crystal; space group; case; functional; result
In7N2P4As; R3m, #160; [11-20] axis strained uniaxially by -2.25%; DFT (PBEsol); "E(ε) − E(0) 3.000 meV/atom; uniaxial stress σ (positive in tension) -1.733 GPa"
PtCoO2; R-3m; +1.5% shear strain between [0001] and [11-20]; CHGNet 0.3.0 (machine-learned potential); "E(ε) − E(0) 0.260 meV/atom; shear stress 0.520 GPa"
CdB2O4; Cccm, #66; [100] axis strained uniaxially by -0.8%; PET-OMat-S (machine-learned potential); "E(ε) − E(0) 0.825 meV/atom; uniaxial stress σ (positive in tension) -3.366 GPa"
SiGe9; I-4m2, #119; uniaxial [110] strain of +1.6%, laterally clamped; DFT (PBEsol); "E(ε) − E(0) 2.140 meV/atom; uniaxial stress σ (positive in tension) 1.886 GPa"
ScGaAl2N4; Pmm2, #25; biaxially strained by +2% in the (001) plane, cell otherwise fixed; DFT (r2SCAN); "E(ε) − E(0) 11.35 meV/atom; ⟨σ∥⟩ (tension positive) 7.528 GPa"
Sr2ZnTe2F2; P-4m2, #115; under biaxial strain of +2.4% in the (100) plane; DFT (PBEsol); "E(ε) − E(0) 8.085 meV/atom; ⟨σ∥⟩ (tension positive) 2.243 GPa"
HfZrPtSe6; P3m1, #156; biaxially strained by +1% in the (0001) plane, cell otherwise fixed; rev-vdW-DF2; "E(ε) − E(0) 2.289 meV/atom; ⟨σ∥⟩ (tension positive) 1.508 GPa"
GaB2N2P; I-4m2, #119; under biaxial strain of +2.4% in the (001) plane; PBEsol+D3; "E(ε) − E(0) 12.53 meV/atom; ⟨σ∥⟩ (tension positive) 8.862 GPa"